Computed values

Q: What does r2SCAN give for SrCaPd2P2 in P-3m1?
A: The elastic constant (C11) is 168 GPa, the elastic constant (C12) is 96.0 GPa, the elastic constant (C13) is 41.3 GPa, the elastic constant (C33) is 106 GPa, the elastic constant (C44) is 32.8 GPa and the elastic constant (C14) is 3.2 GPa.

Q: What does r2SCAN give for Pt7Ga in Fm-3m?
A: The elastic constant (C11) is 319 GPa, the elastic constant (C12) is 223 GPa and the elastic constant (C44) is 65.6 GPa.

Q: What does r2SCAN give for monoclinic Y4RhSeS2 in P2/m, No. 10?
A: The elastic constant (C11) is 121 GPa, the elastic constant (C12) is 51.1 GPa, the elastic constant (C13) is 57.2 GPa, the elastic constant (C22) is 140 GPa, the elastic constant (C23) is 56.5 GPa and the elastic constant (C33) is 122 GPa.

Q: What does r2SCAN give for ZrTi$_2$Pd$_4$As$_4$ in Pm, monoclinic?
A: The elastic constant (C44) is 48.9 GPa, the elastic constant (C55) is 47.5 GPa, the elastic constant (C66) is 72.6 GPa, the elastic constant (C15) is -1.3 GPa, the elastic constant (C25) is 2.5 GPa and the elastic constant (C35) is 3.8 GPa.

Q: What does r2SCAN give for CsLiBaP2O7 in P21/c?
A: The elastic constant (C46) is -1.3 GPa.

Q: What does r2SCAN give for alpha-NaAsF$_6$?
A: The elastic constant (C15) is -6.5 GPa.

Task: estimate the r2SCAN result for Sr$_2$NpVO$_6$ in P2$_1$/c, monoclinic.
Answer: elastic constant (C46) 0.7 GPa

Task: estimate the r2SCAN result for ZrPdPt$_2$ in P4/mmm, tetragonal.
Answer: elastic constant (C11) 331 GPa, elastic constant (C12) 160 GPa, elastic constant (C13) 172 GPa, elastic constant (C33) 338 GPa, elastic constant (C44) 125 GPa and elastic constant (C66) 114 GPa